Simulation summary

According to r2SCAN-D4//ωB97X-D3(BJ), gaseous BMe2(tBu) (name: (tert-butyl)dimethylborane) has an adiabatic ionisation energy of 8.35 eV.

At the transition-state theory with Eckart tunneling on r2SCAN-D4//ωB97X-D3(BJ) level, the gas-phase abstraction Pt(CH3)2(cod) + NH2 → Pt(CH2)(CH3)(cod) + NH3 (cod: 1,5-cyclooctadiene) (remark: not checked against measurements) shows a log₁₀ of the rate coefficient in cm³ molecule⁻¹ s⁻¹ at 100 °C in the high-pressure limit of -13.4, a log₁₀ of the rate coefficient in cm³ molecule⁻¹ s⁻¹ at 200 °C in the high-pressure limit of -13.4, a log₁₀ of the rate coefficient in cm³ molecule⁻¹ s⁻¹ at 300 °C in the high-pressure limit of -13.4 and a log₁₀ of the rate coefficient in cm³ molecule⁻¹ s⁻¹ at 400 °C in the high-pressure limit of -13.3.

At the HSE06 level, W on Ga's site in zinc-blende GaAs (F-43m) (in its lowest form at each charge) (remark: a charge isn't stable at this strain) shows a formation energy relative to the unstrained crystal at +1.5% hydrostatic volume strain, charge -1, Fermi energy at the valence band edge of -18 meV, a ΔE_f at +2% biaxial strain in the (001) plane, lowest-energy defect orientation, q = -1, E_F = E_VBM of -172 meV, a formation enthalpy change of the defect in charge state -1 with uniaxial loading along [110] to -1% strain, preferred orientation, Fermi energy at the valence-band edge of -54 meV and a formation enthalpy change of the defect in charge state -1 with uniaxial loading along [110] to +1% strain, preferred orientation, Fermi energy at the valence-band edge of -42 meV.

At the LDA level, lanthanum-doped HfO2, antipolar orthorhombic phase (Pbca), 6.25% of cation sites doped, 1.56% of oxygen sites vacant as compensation (clamped to the polar phase's (111) plane at 0% biaxial strain, in its own lowest orientation, one quasi-random Hf30La2O63 cell) (remark: not checked against measurements) shows a minimum pseudocubic lattice parameter of 4.980 Å, an intermediate pseudo-cubic cell parameter of 5.039 Å and a longest edge of the pseudocubic cell of 5.206 Å.

At the HSE06 level, Fe on Ga's site near the interface of amorphous HfO2 on amorphous InGaZnO4 (2.9 Å into the amorphous InGaZnO4 from interface 1) (remark: one site in one model) shows a +1/0 trap level above the valence band edge of amorphous InGaZnO4 of 1.28 eV.

According to PBEsol on r2SCAN geometries, Na on Al's site in RhAl (Pm-3m) (remark: not checked against measurements) has a Na impurity formation energy, referenced to bulk Na and bulk Al of 2.44 eV.

At the RPBE//r2SCAN+rVV10 level, the etch step (*Ge)2(*GeH)Ge(OH) + HF(g) → (*Ge)2GeF(OH) + *GeH2 (HF breaking the Ge-Ge dimer bond) on Ge(100)-(2×1), with one H on each dimer atom (1.28 nm² cell) (remark: r2SCAN+rVV10 missed its lab check on barriers) shows a barrier height ΔE‡ above the adsorbed pre-reaction complex of 1.42 eV, a TS energy relative to isolated reactants of 1.11 eV and a ΔE‡_rev of 1.26 eV.

According to r2SCAN, a Zn atom (bonded to 4 O; 3.10 Å from the defect) at interstitial H (charge -1; as H on metal; nearest metals Ga at 1.6 Å, Zn at 2.3 Å, Zn at 2.4 Å, Ga at 2.7 Å and Zn at 3.1 Å) in a-In–Ga–Zn–O with cation ratio In:Ga:Zn = 1:3:2 (remark: not checked against measurements; a learned potential made the glass; usually not the lowest form at this charge; without the cell's charged background, about 0.2 eV higher per unit of positive charge; with the core hole its sign may differ) has an initial-state zinc 1s core-electron binding energy minus its mean value in the film without defects of 0.20 eV and a ΔE_B(Zn 1s, initial state) with respect to the same site in the defect-free cell of -0.05 eV.

At the r2SCAN+rVV10 level, a 3-atom Au cluster on TiN(111), with a full layer of F in the places of the next N (lowest heaped or upright form) (remark: an idealized termination) shows a closest Au···Au contact within the cluster of 2.52 Å, a shortest distance to a surface F atom of 2.37 Å, an overall charge state of the cluster from Bader charge analysis of 0.05 e, a net Hirshfeld spin moment of the cluster of 0.8 μB and an adhesion energy relative to the free cluster frozen in its supported geometry (positive = bound) of 0.65 eV.

According to rev-vdW-DF2, the band of the symmetric C-H stretch of CH3 bonded to Si (one mode per cell) at the reacting site before the step SiMe3* → SiMe2* + Me* (earlier: SiMe3(NMe2) dissociates at its bond to NMe2) on clean Ru(0001) (1.0 nm² cell) (remark: not checked against measurements) has an infrared intensity per cell for polarization perpendicular to the surface of 13 km/mol.

According to r2SCAN, an In atom (bonded to 5 O; 3.20 Å from the defect) at an O vacancy holding one H (charge +1; as H on metal; the missing O was bonded to 3 In; nearest metals In at 2.1 Å, In at 2.2 Å, In at 2.2 Å, In at 3.0 Å and In at 3.5 Å) in a-In–Ga–Zn–O with cation ratio In:Ga:Zn = 4:1:1 (remark: such values missed their lab check, which had only other elements; a learned potential made the glass) has a quadrupole coupling constant C_Q of ¹¹⁵In of 240 MHz and a η_Q of 0.56.

At the rev-vdW-DF2//r2SCAN+rVV10 level, the removal of one surface atom as NbO2(g) on initially bare NbN(100), after replacing 5.2 N per nm² by O (0.78 nm² cell) (remark: not checked against measurements; an upper bound; the slab may be too thin) shows a removal energy at the easiest site found, with any ligands taken from the surface of 6.78 eV.

According to DD-PBE0 on HSE06 geometries, the Mg_Si–P_C pair in 4H-silicon carbide (4H polytype, charge 0, spin 1/2, on the quasi-cubic site of C and the quasi-cubic site of Si, about Cs symmetry, nucleus: Mg with 4 C at 2.03 to 2.53 Å and 1 P at 2.34 Å, part of the defect, 2.13 Å from the atom with the most spin) has a ²⁵Mg NQCC of -16.0 MHz and a N↑ − N↓ in the atom's Voronoi cell of 0.048 electrons.

At the G0W0@ωB97X-D3(BJ)//ωB97X-D3(BJ) level, gaseous TaF5(OMe2) (name: (dimethyl ether)pentafluorotantalum) (remark: not checked against measurements) shows an ionisation energy of occupied level 7, counted from the highest, degenerate levels grouped of 15.2 eV, an ionisation energy of occupied level 8, counted from the highest, degenerate levels grouped of 15.4 eV, an ionisation energy of occupied level 9, counted from the highest, degenerate levels grouped of 15.7 eV, an ionisation energy of occupied level 10, counted from the highest, degenerate levels grouped of 16.5 eV, an ionisation energy of occupied level 11, counted from the highest, degenerate levels grouped of 17.1 eV and an ionisation energy of occupied level 12, counted from the highest, degenerate levels grouped of 18.0 eV.

According to PBEsol on r2SCAN geometries, vacancy-mediated potassium diffusion in niobium (Im-3m, cubic) (on Nb's site, paired with a vacancy of Nb) (remark: not checked against measurements) has a migration energy for three-dimensional diffusion of 1.43 eV, a highest transition-state energy among the impurity hops, referenced to the ground-state impurity–vacancy complex of 1.43 eV and a vacancy–solute binding energy, positive for attraction of 1.53 eV.

At the PBEsol with a finer k-mesh on r2SCAN+rVV10 geometries level, the Ir/o-HfO2/Ir stack in short circuit ((001)-oriented Pca2_1 film, (111)-oriented metal) (8 cation planes thick, fcc Ir strained to fit the film, abrupt single-domain model, polarization counted from cubic fluorite) (remark: the same calculation in r2SCAN+rVV10 missed its lab check; the electrode is strained by up to 6.4%; includes any change in the interface's bonding) shows a change in electron barrier height on polarisation reversal (pointing away from the electrode minus towards it) of -0.30 eV.

According to PBE0-D4//rev-vdW-DF2, gaseous LiC10H28NOSi2 in the saturated vapor over solid Li2(hmds)2(C4H10O)2 (C4H10O has SMILES CCOCC) (molecular crystal, space group P-4n2, 2 formula units per primitive cell) (remark: the same calculation in rev-vdW-DF2 missed its lab check on differences between like compounds; melting and decomposition are ignored; this method overstates metal-organics' vapor pressures, on average over tenfold; a very soft mode may overstate the entropy and pressure) has a mole fraction at the temperature giving a vapor pressure of 1 Torr of 0.038.

According to HSE06 on r2SCAN geometries, an extra Mg atom in amorphous Ga2O3 (charge +2, Fermi level at mid-gap, mean over cells' lowest sites) (remark: not checked against measurements; a learned potential made the glass) has a dissolution energy with respect to a free Mg atom of -6.78 eV.

According to r2SCAN on r2SCAN+rVV10 geometries, an isolated slab with 6 metal-atom layers built from bulk antipolar Pbca Hf0.5Zr0.5O2 in the (001) orientation (indexed on a 10.0 × 5.2 × 5.1 Å cell, Hf and Zr in alternate planes, bare, doped with 1 Ti for Hf per 53 Å² cell, dopants in the outermost cation layer) (remark: the same calculation in r2SCAN+rVV10 missed its lab check) has a Ti segregation energy relative to the film centre (negative if favourable) of -1.082 eV per Ti.

At the r2SCAN on r2SCAN+rVV10 geometries level, an O atom (in C6H15O6Si; bonded to H and O; accepting an H bond from O, donating an H bond to O) of the adsorbed product of the step O-Si(OEt)3* + O3 → O-Si(OEt)2(OCHMe-OOOH)* (earlier: Si(OEt)4 binds at O-H and loses OEt as EtOH) on (101)-oriented α-cristobalite SiO2 with a single-silanol surface concentration of 4.9 × 10¹⁴ cm⁻² (coverage 0.61 per nm²) (remark: the product may have lower forms) shows a Bader effective charge of oxygen in the ground state of -0.63 e.

According to HSE06, Ge_Ga in luzonite Ga0.75Al0.25As (an ordered alloy) (remark: this method missed its lab check) has a maximum stable charge state, q_max of 1 e and a lowest thermodynamically stable charge state of 0.00 e.

At the r2SCAN+rVV10 level, an antiparallel bilayer of CdI2-type CaCl2 with its upper layer shifted 5/12 of the cell's long diagonal from AbC CbA stacking (sites lettered from the bottom, anions in capitals, AbC AcB is at 1/3) (remark: not checked against measurements) shows a total energy relative to the AbC AcB stacking of 10.08 meV per unit cell, a spacing of the atomic planes bounding the van der Waals gap of 3.025 Å and a potential step ΔV (upper minus lower vacuum) of -42.6 mV.

According to r2SCAN-D4//ωB97X-D3(BJ), the product complex (PC) for ScHCl2 + H2 → ScH2Cl + HCl (protolysis, gas phase) (singlet) (remark: not checked against measurements) has an enthalpy change from the free reactants at 298 K of 169.5 kJ/mol.

At the PBEsol on HSE06 geometries level, the Ca_Hf–Cu_i pair in m-hafnium oxide (charge +2, spin 1/2, about C1 symmetry, nucleus: Hf with 7 O at 2.05 to 2.21 Å, 3.54 Å from the atom with the most spin, mean of 2 alike) shows a N↑ − N↓ in the atom's Voronoi cell of -0.003 electrons.